Computed values

compound  case  functional  remark  relative weight of the specified vibration in the band [%]
α-cristobalite SiO₂(101) with a single-silanol density of 4.9 nm⁻²  band of the umbrella of CH3 bonded to O (mixed with the antisymmetric deformation of CH3 bonded to C; one mode per cell) at the reacting site after the step O-H* + Hf(MeCp)2Me(OMe) → O-Hf(MeCp)2(OMe)* + CH4, simulation cell of 1.6 nm²  r2SCAN+rVV10  the product may have lower forms  58